First-principles data

At the PBE+D3(BJ) level, a Nb atom occupying a Ta lattice site (Nb_Ta) in TaWS2Se2 in P-6m2 (substitution level 1/4) (remark: doubtful) shows an electronic DOS in a window of about ±0.4 eV centered on the Fermi energy of 0.371 states/eV per atom. According to MS2, a neutral H interstitial in Pt in Fm-3m (27-atom cell) has an electronic DOS in a window of about ±0.4 eV centered on the Fermi energy of 1.448 states/eV per atom. At the MS2 level, TiCoGe2Si2 in R3m shows an electronic DOS in a window of about ±0.4 eV centered on the Fermi energy of 0.353 states/eV per atom. At the DFT (LDA) level, a neutral Nb vacancy (V_Nb) in NbMoSSe3 in P3m1 (periodic cell with 24 atoms) (remark: doubtful: the average over energy may be far from the value at the Fermi level itself, and can even change the other way) shows an electronic DOS in a window of about ±0.4 eV centered on the Fermi energy of 0.296 states/eV per atom.